Calculated properties

| formula | space group | case | theory | result |
|---|---|---|---|---|
| cristobalite-like germanium diselenide | I-42d, no. 122 | - | derived from G0W0@r2SCAN | theoretical absolute difference between the G0W0 band gap and 1.7 eV 1.08 eV |
| CsLuO2 | P63/mmc | carriers: electrons | full matrix elements in PBEsol, on HSE06's bands | electron mobility μe (full matrix elements) 55 cm² V⁻¹ s⁻¹ |
| ZrTc2 | Fd-3m, no. 227 | - | a calculation of the electrons' pair interaction (RPA screening on LDA's bands, with Morel-Anderson retardation) | Coulomb pseudopotential μ* for a phonon energy of 25 meV 0.13 |
| Ra3Mg2Hg | P-3m1, no. 164 | - | anisotropic Eliashberg theory in PBEsol | anisotropic Eliashberg Tc 0.0 K |
| Y2NbRu3 | Cmmm | - | linear response in PBEsol | electron-phonon coupling strength 0.14 |
| Mg6CoGe2H7 | P-3m1, no. 164 | - | DFT (r2SCAN) | crystal density 3.00 g/cm³; cohesive energy of the solid 2.65 eV per atom |
| SrPd2Si2 | I4/mmm | - | DFT-PBEsol | crystal density 6.55 g/cm³; DOS at EF 0.57 per eV per atom |
| Zr2Co3Ni | R-3m, no. 166 | - | DFT (r2SCAN) | E_f -0.26 eV per atom |